Nb₆CN₅ (space group P3̄m1)
functional: r²SCAN
calculated density: 8.161 g/cm3
⟨d_NN⟩: 2.194 Å
a: 3.127 Å
length of lattice vector c: 15.36 Å
average nearest-neighbor distance at the 6-coordinate Nb site: 2.214 Å

NbCu₃Se₂Te₂ (space group Cmm2)
functional: r²SCAN
calculated density: 5.874 g/cm3
⟨d_NN⟩: 2.486 Å
a: 8.135 Å
cell parameter along the b axis: 8.348 Å
length of lattice vector c: 5.800 Å
average nearest-neighbor distance at the 4-coordinate Cu site: 2.531 Å

CdZn5S6 (space group P-4m2)
functional: r²SCAN
calculated density: 4.274 g/cm3
⟨d_NN⟩: 2.354 Å
a: 3.854 Å
length of lattice vector c: 16.52 Å
average nearest-neighbor distance at the 4-coordinate S site: 2.370 Å

InZr6Al (space group P4/mmm)
functional: GGA-PBEsol
calculated density: 6.857 g/cm3
⟨d_NN⟩: 3.062 Å
a: 4.369 Å
length of lattice vector c: 8.743 Å
average nearest-neighbor distance at the 12-coordinate In site: 3.115 Å

TlInPBi (space group Cc)
functional: r²SCAN
calculated density: 7.128 g/cm3
⟨d_NN⟩: 2.681 Å
a: 9.086 Å
cell parameter along the b axis: 9.078 Å
length of lattice vector c: 7.764 Å
conventional unit cell angle β: 125.5 degrees

NiCo₃Rh₂Ti₂ (space group Fmmm)
functional: r²SCAN
calculated density: 9.177 g/cm3
⟨d_NN⟩: 2.569 Å
a: 7.217 Å
cell parameter along the b axis: 7.315 Å
length of lattice vector c: 7.363 Å
average distance from Co to its 12 nearest neighbors: 2.580 Å

Ag₂Ti₂C (space group R3̄m)
functional: r²SCAN
calculated density: 7.239 g/cm3
⟨d_NN⟩: 2.419 Å
a: 3.051 Å
length of lattice vector c: 27.61 Å
average nearest-neighbor distance at the 13-coordinate Ag site: 3.015 Å

ordered Zn₀.₄Cd₀.₆S₀.₂Se₀.₈ (space group Imm2)
functional: r²SCAN
calculated density: 5.298 g/cm3
⟨d_NN⟩: 2.489 Å
a: 4.151 Å
cell parameter along the b axis: 20.91 Å
length of lattice vector c: 5.892 Å
average nearest-neighbor distance at the 4-coordinate Zn site: 2.472 Å

AlInNb2O8 (space group Cm)
functional: r²SCAN
calculated density: 4.820 g/cm3
⟨d_NN⟩: 1.901 Å
a: 12.70 Å
cell parameter along the b axis: 3.840 Å
length of lattice vector c: 6.742 Å
conventional unit cell angle β: 107.2 degrees

Pb₂AcNaSe₄ (space group I4/mmm)
functional: r²SCAN
calculated density: 6.820 g/cm3
⟨d_NN⟩: 3.099 Å
a: 6.199 Å
length of lattice vector c: 12.42 Å
average distance from Se to its 6 nearest neighbors: 3.101 Å

ordered CdSnS₁.₅Se₀.₅ (space group Cm)
functional: GGA-PBEsol
calculated density: 5.567 g/cm3
⟨d_NN⟩: 2.571 Å
a: 15.16 Å
cell parameter along the b axis: 3.982 Å
length of lattice vector c: 6.358 Å
conventional unit cell angle β: 97.79 degrees

SnZrHfSe₅Te (space group Cm)
functional: r²SCAN+D3(BJ)
calculated density: 6.173 g/cm3
⟨d_NN⟩: 2.675 Å
a: 14.48 Å
cell parameter along the b axis: 3.831 Å
length of lattice vector c: 9.166 Å
conventional unit cell angle β: 105.4 degrees

antifluorite dimagnesium carbide, +3% biaxial strain parallel to (001)
functional: r²SCAN
calculated density: 2.378 g/cm3
⟨d_NN⟩: 2.396 Å
smallest first-neighbour distance of carbon: 2.396 Å
d_max from C to its first coordination shell: 2.396 Å
perpendicular strain ε_⊥ along the (001) normal: 0.113 %
lab value: unstrained Mg2C (cubic, Fm-3m): density = 2.503 g/cm³

Au₃PdN (space group Pm3̄m)
functional: r²SCAN
calculated density: 15.04 g/cm3
⟨d_NN⟩: 2.319 Å
a: 4.282 Å
average nearest-neighbor distance at the 2-coordinate Au site: 2.141 Å

Mo₄Ti₃Ta (space group Pmm2)
functional: r²SCAN
calculated density: 8.945 g/cm3
⟨d_NN⟩: 2.595 Å
a: 4.891 Å
cell parameter along the b axis: 5.151 Å
length of lattice vector c: 5.219 Å
average nearest-neighbor distance at the 14-coordinate Ti site: 2.952 Å

WCu₂MgO₆ (space group R3)
functional: GGA-PBEsol
calculated density: 6.793 g/cm3
⟨d_NN⟩: 1.898 Å
a: 5.113 Å
length of lattice vector c: 13.97 Å
avg. 1NN shell distance (Cu site): 1.988 Å